| Formula | Symmetry | Theory | Average bond length from Zr to its 10 closest atoms [Å] |
|---|---|---|---|
| Pd$_8$Zr$_3$Hf | Immm | r2SCAN meta-GGA | 2.836 |
| HfZrPd3Ag | Imm2 | r2SCAN meta-GGA | 2.854 |